First-principles data

Q: What does r²SCAN+rVV10 give for one triplet O2 molecule in Ta2O5 with an amorphous structure (at one cell's bottleneck, in a ring of 6 Ta and 6 O atoms, centred 1.72 Å from the nearest atom of the undisturbed glass, closest contact O to O 2.51 Å) (remark: a learned potential made the glass; the search can miss sites where the gas takes an electron or reacts)?
A: The length of the diffusive jump over the energy barrier is 1.6 angstrom, the max net atomic shift over the hop (glass atoms only) is 0.3 angstrom, the migration energy E_m for that individual jump from its shallower side, computed with coarser settings is 0.01 eV and the ΔE‡ for that one hop from the deeper to the shallower site (coarser settings) is 0.38 eV.